DFT results

crystal & symmetry & theory & v$_{t}$ (polycrystal) [km s⁻¹] & θ$_{D}$ from elastic constants [K] \\
\hline
Ba$_{2}$Ag$_{2}$Al$_{2}$Ga$_{3}$Sn & C2 & SevenNet-l3i5 (machine-learned potential) & 1.553 & 178.9 \\
K4Ag2Au2Se3S & Imm2 & PBEsol & 1.705 & 191.2 \\
Nb$_{4}$CoAg$_{2}$ & Cmmm & PET-OMat-S (machine-learned potential) & 2.540 & 330.3 \\
Y$_{2}$Ni$_{6}$AlTl$_{3}$ & C2/m & PET-OMat-S (machine-learned potential) & 2.148 & 276.6 \\
NaLiV2Se3S & C2/m & PBEsol & 3.135 & 403.5 \\
MnAg$_{6}$Pt$_{2}$ & Immm & PET-OMat-S (machine-learned potential) & 1.744 & 227.8 \\
Sr$_{3}$CaPt$_{2}$Pd & R3m & r2SCAN & 1.728 & 191.1 \\
CdSbO2Cl & P21/m & PBEsol & 1.850 & 237.3 \\